Calculated properties

formula & space group & case & method & result \\
\hline
Y$_{3}$La$_{5}$Sb$_{8}$ & R$\bar{3}$m, rhombohedral & Sc$_\text{Y}$ defect, 1 of 6 replaced & HSE06 & calculated highest occupied to lowest unoccupied eigenvalue gap 0.000 eV \\
W$_{2}$Nb$_{2}$TaSi$_{10}$ & Fmmm, orthorhombic & - & vdW-DF-cx & near-Fermi-level density of states (DOS, window half-width ≈ 0.4 eV) 0.242 states/eV per atom \\